Computed values

When one Mn adatom at the triangular-microfaceted B step of the Al(111) surface is calculated with DFT-PBEsol (remark: the same calculation in r2SCAN+rVV10 missed its lab check on barriers; the adatom is metastable, as it's lower once it enters or rearranges the surface; it may sink or react before it hops), the hopping barrier on the upper terrace is 0.104 eV and the hopping barrier along the step's foot is 0.401 eV.

We ran r2SCAN+rVV10 on a single Ir adatom at a B step (with a triangular microfacet) of Hf(0001) (remark: this method missed its lab check on barriers; the adatom is metastable, as it's lower once it enters or rearranges the surface; the slab's magnetism may be an artefact) and found that its hopping barrier on the upper terrace is 0.273 eV and its hopping barrier along the step's foot is 0.274 eV.

We ran RPBE on one Sn adatom at the triangular-microfaceted B step of the Rh(111) surface (remark: the same calculation in r2SCAN+rVV10 missed its lab check on barriers) and found that its hopping barrier on the upper terrace is 0.115 eV, its hopping barrier along the step's foot is 0.377 eV, its barrier for descending the step by a hop, from its upper edge is 0.485 eV, its Ehrlich-Schwoebel barrier by a hop (descent saddle less terrace saddle) is 0.456 eV, its barrier for descending the step by exchange, from its upper edge is 0.557 eV and its Ehrlich-Schwoebel barrier by exchange (descent saddle less terrace saddle) is 0.527 eV.

We ran r2SCAN+rVV10 on a single Ir atom adsorbed at a close-packed step of Pt(100) (remark: this method missed its lab check on barriers; the adatom is metastable, as it's lower once it enters or rearranges the surface; functionals disagree on its spin) and found that its hopping barrier on the upper terrace is 1.420 eV, its hopping barrier along the step's foot is 0.971 eV, its barrier for descending the step by a hop, from its upper edge is 1.360 eV, its Ehrlich-Schwoebel barrier by a hop (descent saddle less terrace saddle) is -0.016 eV, its barrier for descending the step by exchange, from its upper edge is 0.484 eV and its Ehrlich-Schwoebel barrier by exchange (descent saddle less terrace saddle) is -0.892 eV.

We ran DFT-PBEsol on one Bi adatom at the A step of Au(111), the step with a square microfacet (remark: the same calculation in r2SCAN+rVV10 missed its lab check on barriers) and found that its hopping barrier on the upper terrace is 0.141 eV, its hopping barrier along the step's foot is 0.550 eV, its barrier for descending the step by a hop, from its upper edge is 0.481 eV, its Ehrlich-Schwoebel barrier by a hop (descent saddle less terrace saddle) is 0.141 eV, its barrier for descending the step by exchange, from its upper edge is 0.091 eV and its Ehrlich-Schwoebel barrier by exchange (descent saddle less terrace saddle) is -0.248 eV.

We ran r2SCAN+rVV10 on one W adatom at the A step of Ag(111), the step with a square microfacet (remark: this method missed its lab check on barriers; the adatom is metastable, as it's lower once it enters or rearranges the surface) and found that its hopping barrier on the upper terrace is 0.054 eV, its hopping barrier along the step's foot is 0.377 eV, its barrier for descending the step by a hop, from its upper edge is 0.532 eV, its Ehrlich-Schwoebel barrier by a hop (descent saddle less terrace saddle) is 0.493 eV, its barrier for descending the step by exchange, from its upper edge is 0.089 eV and its Ehrlich-Schwoebel barrier by exchange (descent saddle less terrace saddle) is 0.051 eV.

We ran r2SCAN+rVV10 on one Ni adatom at the triangular-microfaceted B step of the Co(0001) surface (remark: this method missed its lab check on barriers) and found that its hopping barrier on the upper terrace is 0.030 eV, its hopping barrier along the step's foot is 0.308 eV, its barrier for descending the step by a hop, from its upper edge is 0.659 eV, its Ehrlich-Schwoebel barrier by a hop (descent saddle less terrace saddle) is 0.653 eV, its barrier for descending the step by exchange, from its upper edge is 0.053 eV and its Ehrlich-Schwoebel barrier by exchange (descent saddle less terrace saddle) is 0.046 eV.